DFT results

r2SCAN on HSE06 geometries predicts that the Ga_As-V_As associate in zinc-blende gallium arsenide [#216] (charge +2, spin 1/2, about Cs symmetry, nucleus: As with 4 Ga at 2.44 to 2.47 Å, 3.99 Å from the atom with the most spin, mean of 2 alike) (remark: probably depends on the cell's size) has a quadrupole coupling constant e²qQ/h of ⁷⁵As of 16.4 MHz and a N↑ − N↓ in the atom's Voronoi cell of 0.068 electrons.